Calculated properties

According to harmonic transition-state theory on r²SCAN+rVV10//rev-vdW-DF2, the decomposition of surface-bound CH3CH(CH3)OH to surface-bound CH3CH(CH2)OH and H on Ru(0001) with 9.8 coadsorbed CO per nm² (cell cross-section 1.02 nm^2) (remark: the same calculation in rev-vdW-DF2 missed its lab check on clean surfaces' barriers; may be too fast, as any rise to the separated fragments isn't counted) has a log10 of the forward rate constant in s⁻¹ (200 °C) of 3.0, a log10 of the forward rate constant in s⁻¹ (300 °C) of 4.6 and a log10 of the forward rate constant in s⁻¹ (400 °C) of 5.7. According to harmonic transition-state theory on optB88-vdW//rev-vdW-DF2, the decomposition of surface-bound H2O to surface-bound OH and H on Ir(211) with 1.8 coadsorbed CH2CHCH2 per nm² (cell cross-section 1.09 nm^2) (remark: the same calculation in rev-vdW-DF2 missed its lab check on clean surfaces' barriers) has a log10 of the forward rate constant in s⁻¹ (200 °C) of 9.2, a log10 of the forward rate constant in s⁻¹ (300 °C) of 9.8, a log10 of the forward rate constant in s⁻¹ (400 °C) of 10.2 and a log10 of the backward rate constant in s⁻¹ (300 °C, per site at unit coverages) of 2.9. According to harmonic transition-state theory on r²SCAN+rVV10//rev-vdW-DF2, the reaction Rh(EtCp)(chd)* → Rh(chd)* + (EtCp)* on Rh(111) precovered with 5.7 NH per nm² (1.57 nm² cell, chd: 1,3-cyclohexadiene) (remark: the same calculation in rev-vdW-DF2 missed its lab check on clean surfaces' barriers; DFT didn't follow the whole path; the slab's lower magnetic state isn't used; may be too fast, as any rise to the separated fragments isn't counted) has a log10 of the forward rate constant in s⁻¹ (200 °C) of -8.0, a log10 of the forward rate constant in s⁻¹ (300 °C) of -4.4, a log10 of the forward rate constant in s⁻¹ (400 °C) of -1.8 and a log10 of the reaction probability per collision from the gas (300 °C, if the layer doesn't block it) of -11.9. According to harmonic transition-state theory on rev-vdW-DF2, the reaction MoO2F2* + B* → MoO2F* + BF* on Mo(110) precovered with 23.2 B per nm² (1.12 nm² cell) (remark: this method missed its lab check on clean surfaces' barriers; may be too fast, as any rise to the separated fragments isn't counted) has a log10 of the forward rate constant in s⁻¹ (200 °C, per site at unit coverages) of 0.5, a log10 of the forward rate constant in s⁻¹ (300 °C, per site at unit coverages) of 2.6 and a log10 of the forward rate constant in s⁻¹ (400 °C, per site at unit coverages) of 4.1. According to harmonic transition-state theory on RPBE//rev-vdW-DF2, CH3C(CH2)N(ads) → CH2C(CH2)N(ads) + H(ads) on Al-terminated NiAl(100) has a log10 of the forward rate constant in s⁻¹ (200 °C) of 3.8, a log10 of the forward rate constant in s⁻¹ (300 °C) of 5.3, a log10 of the forward rate constant in s⁻¹ (400 °C) of 6.4 and a log10 of the backward rate constant in s⁻¹ (300 °C, per site at unit coverages) of -1.8. At the harmonic transition-state theory on r²SCAN+rVV10//rev-vdW-DF2 level, the reaction Ru(CH3NC(CH3)NCH2)(Me-amd)* → Ru(Me-amd)* + CH3NC(CH3)NCH2* on Al/Ru-terminated RuAl(110) (Me-amd: N,N'-dimethylacetamidinate) (remark: the same calculation in rev-vdW-DF2 missed its lab check on barriers; the barrier may be too low, as DFT didn't follow the whole path; the barrier may be far too high, as the path may not begin at the reactant's lowest pose; the slab's lower magnetic state isn't used) shows a log10 of the forward rate constant in s⁻¹ (200 °C) of -4.8, a log10 of the forward rate constant in s⁻¹ (300 °C) of -1.5, a log10 of the forward rate constant in s⁻¹ (400 °C) of 0.8 and a log10 of the backward rate constant in s⁻¹ (300 °C, per site at unit coverages) of -2.8. At the harmonic transition-state theory on rev-vdW-DF2 level, the reaction Ni(EtCp)2* + H* → Ni(EtCp)* + EtCpH* on Al-terminated Ni2Al3(10-11) (EtCpH: 1-ethylcyclopentadiene) (remark: this method missed its lab check on barriers; the path may rise further; only an estimate, as no saddle converged) shows a log10 of the forward rate constant in s⁻¹ (200 °C, per site at unit coverages) of 2.0, a log10 of the forward rate constant in s⁻¹ (300 °C, per site at unit coverages) of 3.9, a log10 of the forward rate constant in s⁻¹ (400 °C, per site at unit coverages) of 5.2 and a log10 of the backward rate constant in s⁻¹ (300 °C, per site at unit coverages) of -20.7.